DFT results

Within HISS, a vacancy of O next to a vacancy of O in InGaZnO4 (space group P2/m) (with its cations ordered, on the O site with 3 In + 1 Zn neighbours at a mean 2.12 Å and the O site with 3 In + 1 Zn neighbours at a mean 2.12 Å, net spin 1 μB at charge +1 and 0 μB at charge 0, in a metastable form at charge 0) (remark: one charge is never the lowest (negative U)) is found to have a mass-weighted lattice relaxation ΔQ between the +1 and 0 charge states of 7.40 amu^½ Å and a largest atom displacement on changing charge state, +1/0 of 0.49 Å. Within r²SCAN, a Bi dopant on a Si site in α-quartz SiO2 (overall spin moment 0 μB when the defect charge is +1, 1 μB when it is 0) is found to have a mass-weighted lattice relaxation ΔQ between the +1 and 0 charge states of 5.18 amu^½ Å and a largest atom displacement on changing charge state, +1/0 of 0.55 Å.